A neutral vacant Al site (Va_Al) (site 1 of 3) in gallium aluminum phosphide Ga5Al3P8 in Pm (supercell size: 32 atoms) was studied in r²SCAN (remark: doubtful: the moment doesn't fit the electron count, so bands are partly filled on this k-mesh), where its net spin magnetization integrated over the cell equals 1.111 Bohr magnetons and its maximum local spin moment equals 0.384 Bohr magnetons.
The (010) facet of zirconium titanium nitride ZrTiN in C2/m (6.3-Å-thick slab) was studied in HSEsol, where its N(E) within ~0.2 eV of E_F equals 0.586 states/eV per atom.
A neutral Rh-on-Al antisite (Rh_Al) (site 1 of 3) in Rh6CuAl5 intermetallic in C2/m (supercell size: 36 atoms) was studied in GGA-PBEsol, where its N(E) within ~0.4 eV of E_F equals 0.411 states/eV per atom.
Within r²SCAN, BaSr2Te2S in C2/c is found to have a volume of 36.4 Å^3/atom.
Within DFT-LDA, CmAs in Fm-3m is found to have a net spin moment of 3.45 Bohr magnetons per atom.
Within BEEF-vdW, a Sb dopant on a Ru site (Sb_Ru) in orthorhombic RuB2 (1 of 8 replaced) is found to have a N(E) within ~0.4 eV of E_F of 0.325 states/eV per atom.
The (0001) facet of MoIr3 intermetallic in P63/mmc (6.6-Å-thick slab) was studied in mBEEF, where its N(E) within ~0.2 eV of E_F equals 0.624 states/eV per atom.
A neutral vacant Ge site (Va_Ge) (next to 5 Ge and 5 Mo) in TaMo3Ge7Si in Pm (24-atom supercell, elemental reference states) was studied in r²SCAN, where its formation energy E_f equals 3.31 eV.
Within optB88-vdW, Se substituting for Te in NiTe in R3m (1 in 15) (remark: doubtful: it includes the strain energy of another functional's geometry) is found to have a substitution energy of -0.10 eV.
The (010) facet of Sc4BBrCl4 in C2/m (7.1-Å-thick slab) was studied in r²SCAN, where its surface energy equals 0.99 J/m2.
Within GGA-PBEsol, S substituting for O (3-fold site) in SrCuO2 in Cmcm (1 in 16) is found to have a N(E) within ~0.4 eV of E_F of 0.171 states/eV per atom.
Within MACE-MPA-0 (machine-learned potential), the (11-20) facet of vanadium sulfide VS in P-6m2 (6.2-Å-thick slab) is found to have a surface energy of 1.01 J/m2.
Within r2SCAN+D3(BJ), monoclinic VTe2 is found to have a length of lattice vector a of 14.30 Å, a b-axis lattice constant of 3.579 Å, a length of lattice vector c of 9.136 Å, a D_calc of 6.981 g cm⁻³, a mean nearest-neighbour (NN) spacing of 2.617 Å and a β angle of the conventional unit cell of 110.8 deg.
A neutral vacant Sb site (Va_Sb) in gold indium bismuth antimonide Au4InBiSb2 in I4/mmm (supercell size: 32 atoms) was studied in r2SCAN+SOC, where its N(E) within ~0.4 eV of E_F equals 0.441 states/eV per atom.
the yttrium boride YB6 in Pm-3m was studied in r²SCAN, where its volume equals 9.8 Å^3/atom.
Within mBEEF, Pt substituting for Ta (site 1 of 2) in 6R-TaS2 in R3m (1 in 8) (remark: doubtful: it includes the strain energy of another functional's geometry) is found to have a substitution energy of 2.87 eV.
The (100) facet of CaYZn4 intermetallic in Immm (6.6-Å-thick slab) was studied in r2SCAN+SOC, where its N(E) within ~0.2 eV of E_F equals 0.755 states/eV per atom.
Within r2SCAN+SOC, Pt substituting for Rh in MgScRhZn in F-43m (1 in 8) is found to have a substitution energy of -0.92 eV.
The (110) surface of VAu3 in P4/nmm (6.6 Å film) was studied in GGA-PBEsol, where its surface energy equals 1.40 J/m2.
Within B3LYP, BaZrAs2O8 in C2/m is found to have a calculated max. energy gap near E_F of 6.078 eV and a calculated energy gap between occupied and unoccupied states of 6.078 eV.
Within GGA-PBEsol, the (001) facet of protactinium chloride PaCl4 in I41/amd (9.4-Å-thick slab) (remark: doubtful) is found to have an electron work function of 4.50 eV.
Within HSE, a Ti substitutional (Ti_Sn) in alpha-Sn in Fd-3m (1 of 32 replaced) is found to have a N(E) within ~0.4 eV of E_F of 0.042 states/eV per atom.
The (010) facet of rubidium silver mercury selenide RbAgHgSe2 in C2/m (6.6-Å-thick slab) was studied in HSE, where its E_vac − E_CBM equals 2.88 eV.
Sc5GeSe3S2 in Cm was studied in HSE12s, where its N(E) within ~0.4 eV of E_F equals 0.188 states/eV per atom and its E_mix (ref. Sc5GeSe5 and Sc5GeS5, both C2/m) equals 6.884 meV per atom.
Within MACE-MPA-0 (machine-learned potential), an As dopant on a Co site (As_Co) in L21 TaCo2Al (1 of 16 replaced) is found to have a substitution energy of 2.20 eV.
Within PET-MAD-S 1.6 (machine-learned potential), TaNbWRu in F-43m is found to have a lowest zone-center optical phonon frequency (negative if imaginary) of 153.2 cm⁻¹.
A neutral B-on-C antisite (B_C) in NpB2C in R-3m (supercell size: 24 atoms) was studied in DFT-LDA, where its N(E) within ~0.4 eV of E_F equals 1.294 states/eV per atom, its spin polarization ratio near the Fermi energy equals 66.23 %, its net spin magnetization integrated over the cell equals 17.75 Bohr magnetons and its maximum local spin moment equals 2.703 Bohr magnetons.
Within PBEsol+SOC, a neutral vacant Cl site (Va_Cl) (next to 5 Li) in lithium chromium chloride Li5CrCl8 in Cmmm (supercell size: 28 atoms) is found to have a net spin magnetization integrated over the cell of 6.998 Bohr magnetons, a maximum local spin moment of 3.243 Bohr magnetons and a maximum absolute site-resolved orbital moment m_orb of 0.029 Bohr magnetons.
Within r2SCAN+SOC, a B dopant on a C site (B_C) (next to 2 Ta and 4 Ti) in titanium tantalum carbide Ti5Ta3C4 in Cm (1 of 8 replaced) (remark: doubtful: it includes the strain energy of another functional's geometry) is found to have a substitution energy of 1.02 eV.
Ba2OHI in C2/m was studied in MACE-MPA-0 (machine-learned potential), where its K_0 equals 27 GPa.
A Ni dopant on a Co site (Ni_Co) in CoAg2Al2 intermetallic in R3m (1 of 7 replaced) was studied in r²SCAN, where its substitution energy equals -0.32 eV.
An Ag dopant on an Au site (Ag_Au) (next to 2 In and 4 Sn) in Au4InSn5 intermetallic in C2/m (1 of 20 replaced) was studied in r²SCAN, where its N(E) within ~0.4 eV of E_F equals 0.368 states/eV per atom.